Compound & Symmetry & Theory & Result \\
\hline
Ni8MgLaB2 & P6/mmm, no. 191 & DFT (r2SCAN) & discrepancy between the Ni d states below EF and those of Cu 1.02 eV \\
BeRu & Pm-3m, no. 221 & DFT (r2SCAN) & net spin moment 0.00 Bohr magnetons per atom \\
Pt2ScY & P21/m, no. 11 & DFT (r2SCAN) & cell volume per atom 20.2 A^3/atom \\
UCuBr4 & C2/m, no. 12 & r2SCAN+rVV10 & maximum atomic magnetic moment μ_max 2.78 Bohr magnetons; μ_0M_s 0.00 T \\
Cs2CuNbSe4 & Fddd & DFT (PBE) & heat of formation -1.01 eV/atom \\
InEu2Li4Sb & R-3m, no. 166 & DFT (r2SCAN) & heat of formation -0.54 eV/atom \\
IrNiF6 & R-3, no. 148 & r2SCAN+U & crystallographic density Dx 6.25 g/cm^3; energy relative to the most stable decomposition products -54 meV/atom \\
TaZr2B6 & P6/mmm, no. 191 & DFT (PBE) & heat of formation -0.91 eV/atom \\